According to rev-vdW-DF2//r²SCAN+rVV10, the reaction O-[C2H6ClSi]* + Hf(NMe2)4 → O-Hf(NMe2)3* + [C2H6ClSi]NMe2 (Hf(NMe2)4 = tetrakis(dimethylamido)hafnium) at a full inhibitor layer of dichlorodimethylsilane (bound by SiMe2Cl2 + H* → SiC2H6Cl* + HCl; 3.3 per nm²) on amorphous HfO2 surface with an OH density of 6.7 nm⁻² (simulation cell cross-section 1.19 nm²) (remark: not checked against measurements; one patch of a glass that a learned potential made) has a reaction energy from the separated reactants to the adsorbed products of 1.11 eV.